a collision-limit estimate on CCSD(T)//PBE0-D3(BJ) predicts that the gas-phase reaction WO(NH2)4 → WO(NH2)3 + NH2 (remark: not checked against measurements) has a log10 of an upper bound on the high-pressure rate constant in s⁻¹ at 200 °C of -12.7, a log10 of an upper bound on the high-pressure rate constant in s⁻¹ at 300 °C of -7.1 and a log10 of an upper bound on the high-pressure rate constant in s⁻¹ at 400 °C of -3.2.

r²SCAN gives an In atom (with a share of the trapped electrons; neighbours O at 2.16, 2.17, 2.31 and 2.36 Å; nearest metal In at 3.04 Å; 2.89 Å from the defect) at interstitial H (charge -1; as a hydroxyl; nearest metals In at 2.3 Å, Zn at 2.3 Å, In at 2.4 Å, In at 2.5 Å and In at 2.9 Å) in amorphous In-Zn mixed oxide with a molar In-to-Zn ratio of 2:1 (remark: a learned potential made the glass; it may ionize in a larger cell; metals trap two of the electrons, and in HSE06 such forms are almost never as stable as charge +1; includes a lasting rearrangement of the glass) a change in atomic-sphere s occupancy Δn_s (same atom, with the defect minus without) of 0.11.

transition-state theory on ωB97M-V//r²SCAN+rVV10 predicts that dicarbonyl(methylcyclopentadienyl)(nitrosyl)molybdenum adsorbed on hydroxylated (-111) surface of monoclinic ZrO2, with 4.5 bridging OH groups per nm² (supercell area 1.33 nm², p_gas = 10 Pa) (remark: not checked against measurements) has a log10 of the fractional coverage of physisorbed or chemisorbed intact molecules in equilibrium with the gas at 250 °C, not counting reactions of -4.5.

HSE06 ΔSCF on r²SCAN geometries gives an O atom (neighbours Ga at 1.82 Å (which has 4 O), Ga at 1.89 Å (4 O), Zn at 1.93 Å (4 O); 3.48 Å from the defect) at interstitial H (charge -1; as H on metal; nearest metals Zn at 1.7 Å, Zn at 1.7 Å, Zn at 2.8 Å, Ga at 2.8 Å and Zn at 3.1 Å) in amorphous Ga-Zn mixed oxide with a molar Ga-to-Zn ratio of 1:2 (remark: not checked against measurements; a learned potential made the glass; usually not the lowest form at this charge; without the cell's charged background, about 0.2 eV higher per unit of positive charge) an O 1s core-level binding energy shift relative to the O average in the defect-free film of 0.04 eV.

HSE06 gives a chromium atom occupying an indium lattice site in bixbyite indium oxide (space group Ia-3) (charge +1, spin 1, on the In site with 6 O at a mean 2.19 Å, about C2 symmetry, nucleus: O with 1 Cr at 1.91 Å and 3 In at 2.26 to 2.32 Å, 1.91 Å from the atom with the most spin, mean of 2 alike) an integrated p spin density inside the atomic PAW sphere of -0.039 electrons.

rev-vdW-DF2 gives the reaction IrO(Cp)* → IrO* + (Cp)* on Ir(211) (remark: this method puts whole depositions too far uphill) a Δ_rE for separately adsorbed species of -1.02 eV.

ωB97X-D3(BJ) gives gaseous 1,3-C4H6⁺ (doublet, cation of: 1,3-butadiene) a Hirshfeld partial charge of each CH2 moiety of 0.35 e, a Hirshfeld partial charge of each CH moiety of 0.15 e, a Hirshfeld spin per CH2 unit of 0.42 and a Hirshfeld spin per CH unit of 0.08.

ωB97M-V/SMD//B3LYP-D4 gives the intermediate in the aqueous cleavage of the Si-O bond of SiF2-O in the ring SiF2O(SiH2O)4 (a cluster model of SiO2) by OH⁻ (3 further explicit waters, etchant at 1 mol/L, associative path; at this point: adduct) a Si-O Wiberg bond order (bond to the leaving group) of 0.67, a partial charge on the central Si from IAO population analysis of 1.94 e and a leaving-oxygen IAO charge of -1.01 e.

transition-state theory on r²SCAN+rVV10 predicts that MoCl5 adsorbed on a full inhibitor layer of butylphosphonic acid (bound by BuPO3H2 + OH* → PC4H10O3* + H2O; 5.4 per nm²), less one molecule per cell, on amorphous Al2O3 with 7.2 OH per nm² (1.11 nm² cell) (remark: not checked against measurements; one patch of a glass that a learned potential made; the reference layer relaxed to a lower form; the slab has a lower form; with estimated vibrations) has an Arrhenius activation energy E_a,des for desorption of the intact molecule, T = 400 °C of 1.42 eV, a base-10 logarithm of the Arrhenius A factor for non-dissociative desorption in s⁻¹ at 400 °C of 19.4, a log10(k_des/s⁻¹) for molecular desorption at 250 °C of 5.7, a log10(k_des/s⁻¹) for molecular desorption at 400 °C of 8.8 and a log10(k_des/s⁻¹) for molecular desorption at 550 °C of 10.7.

PBE0-D3(BJ)/SMD//B3LYP-D4 gives the solution-phase process Si(OH)(NH2)2(N(SiH3)2) + H2O → Si(OH)2(NH2)2 + SiH3(NHSiH3) (solvent: water) (solutes in molecular (undissociated) form, 1 M in pure water, implicit solvation only) (remark: checked against only a few measurements) a Gibbs free energy of reaction at 25 °C of -36.3 kJ/mol.

r²SCAN+rVV10 gives one CO molecule in amorphous hydrogenated silicon carbonitride (a-SiCN:H) containing 39 at.% hydrogen (Si36N22C28H54 model) (at the transition state in the bottleneck of one simulation cell, centered 2.1 Å from the nearest atom of the unperturbed glass, shortest contact O···H 2.32 Å) (remark: the glass is a bond-switching model; for the intact gas, which may also react with the glass) a net AIM charge on the molecule of -0.04 e, a separation of the bonded atoms in the molecule of 1.139 Å, a maximum atomic displacement of the glass of 0.83 Å and a glass strain energy of 0.16 eV.

PBEsol gives the band of the Ge-Si stretch of SiH3 bonded to Ge (mixed with the motion of the slab's own bonds; one mode per cell) at the reacting site after the step SiH4(g) → SiH3* + H* (at neighbouring atoms of two dimers in one row (bare Ge and bare Ge)) on (2×1) reconstruction of clean Si(001) (2.4 nm² supercell) (remark: the product may have lower forms) a mean length of the bonds involved in the stretch of 2.374 Å.

r²SCAN + defect scattering theory predicts that a phosphorus interstitial in niobium (Nb) (space group Im-3m) has a residual resistivity per atomic percent in the dilute limit of 8.76 μΩ cm per at.%.

PBEsol on rescaled r²SCAN geometries predicts that cleavage on the (110) plane of CoSi2 (space group Fm-3m) (fluorite-type structure, cut between atomic planes 1.88 Å apart, with Co and Si outermost on both sides) (remark: not checked against measurements) has a relaxed work of separation W_sep in the 1×1 surface cell (both surfaces combined) of 3.98 J m-2, an ideal work of separation W_sep to create two unrelaxed surfaces of 4.02 J m-2 and an ideal cleavage strength (rigid separation, estimated at the opening where the r2SCAN stress peaks) of 30.7 GPa.

PBEsol + Boltzmann transport with a constant mean free path gives TiPt8 (space group I4/mmm) (r2SCAN-relaxed structure) (remark: not checked against measurements) a transverse orbital magnetoresistance ratio averaged over three axes for field times mean free path of 100 T nm of 3.1 %, a transverse orbital magnetoresistance ratio averaged over three axes for field times mean free path of 1000 T nm of 61 %, an orbital LMR at B × MFP = 100 T nm (mean of three axes) of 1.4 % and an orbital LMR at B × MFP = 1000 T nm (mean of three axes) of 16 %.

PBE0-D3(BJ)//ωB97X-D3(BJ) predicts that the gas-phase ion-pair formation e⁻ + SnF4(PMe3) → SnF3(PMe3)⁺ (as loosely held pieces) + F⁻ + e⁻ (remark: not checked against measurements) has a thermodynamic threshold (T = 0 K) of 6.53 eV.

r²SCAN+rVV10 predicts that an adsorbed molybdenum cluster of 3 atoms on clean RuO2(110) (lowest total energy among the structures sampled, no cluster-surface reaction) (remark: this method missed its lab check; rests on an intact structure that is metastable against reacting with the surface; the slab's magnetism may be an artefact) has an energy gain per atom on clustering of isolated adatoms (positive if clustering is favourable) of 0.92 eV, an energy per atom relative to the bulk metal of 0.78 eV and an energy released per atom on forming the adsorbed cluster from free gas-phase atoms (positive if exothermic) of 5.21 eV.

ωB97M-V//ωB97X-D3(BJ) predicts that the gas-phase dissociation PhOMe⁻ (in loosely held pieces) → Ph⁻ + OCH3 (parent molecule: anisole) (remark: not checked against measurements; the ion is at best metastable) has a dissociation energy at 0 K of 2.75 eV.

r²SCAN on HSE06 geometries predicts that a pair made of an aluminum atom occupying a gallium lattice site and a gallium vacancy in IGZO (InGaZnO4) (space group P2/m) (Ga and Zn ordered in rows, charge -2, spin 1/2, about Cs symmetry, nucleus: Al with 5 O at 1.81 to 1.91 Å, part of the defect, 1.83 Å from the atom with the most spin) (remark: the sign means little, as η is near 1) has a ²⁷Al quadrupolar coupling constant of 5.40 MHz.

r²SCAN-D4//ωB97X-D3(BJ) gives gaseous CuCl(OH2) (name: aquachlorocopper) (remark: not checked against measurements; the double hybrid and the other functionals disagree) a vertical ionization potential of 8.83 eV and an adiabatic IE of 8.73 eV.

ωB97M-V//ωB97X-D3(BJ) predicts that gaseous FeOBr (name: bromooxoiron) (remark: not checked against measurements) has an EA_v of 2.73 eV, an adiabatic electron affinity (AEA) of 2.80 eV and a vertical detachment energy (VDE) of the anion of 2.91 eV.

LDA gives wurtzite-type AlN with calcium substituted on 16.7% and hafnium on 16.7% of the cation sites ((0001) film, -1% biaxial strain, one Al32Ca8Hf8N48 SQS) (remark: not checked against measurements) an open-circuit LA velocity along c, v_L^D of 7.34 km s⁻¹.

optB88-vdW//rev-vdW-DF2 gives the reaction NH3* + Cl* → NH2* + HCl* on Mo(110) precovered with 5.3 Cl per nm² (1.12 nm² cell) (remark: the same calculation in rev-vdW-DF2 missed its lab check on clean surfaces' barriers; an adsorbed state may be short-lived) an activation barrier for the back reaction starting from separately adsorbed products of 0.23 eV.

ωB97M-V/SMD//B3LYP-D4 with no outer waters predicts that the aqueous [LaCl(H2O)7]²⁺ ion (SAP geometry, singlet spin state) has an orbital energy of the HOMO of -10.052 eV, a lowest unoccupied molecular orbital (LUMO) energy (state may be diffuse) of 0.235 eV, a ΔE_solv (continuum model) of -1005.8 kJ/mol and a dipole moment in the center-of-mass frame of 18.73 D.